Simulation summary

orthorhombic Si2CSn (Fmm2), (001) plane strained biaxially by +1.2%
functional: optB88-vdW
strain energy per atom: 3.151 meV atom⁻¹
mean in-plane stress σ∥ (positive = tensile): 2.139 GPa

Cu2GeSSe2 (Cmc21), +2.4% biaxial strain in the (010) plane
functional: vdW-DF-C09
strain energy per atom: 8.344 meV atom⁻¹
mean in-plane stress σ∥ (positive = tensile): 2.563 GPa